Calculated properties

Ni2CoSi6 (P-3m1), +1.5% biaxial strain in the (0001) plane / GGA-PBE / density of states within about 0.2 eV of the Fermi level: 0.213 states/eV per atom / mean in-plane stress, positive in tension: 4.832 GPa
SnTiPb2O6 (Fm-3m), +1% uniaxial strain along [110] / PET-MAD-S 1.6 (machine-learned potential) / energy relative to the unstrained cell: 0.524 meV/atom / uniaxial stress, positive in tension: 1.361 GPa